We ran v2-sregTM on WTi3O8 (Immm, No. 71) and found that its computed energy gap is 0.0 eV.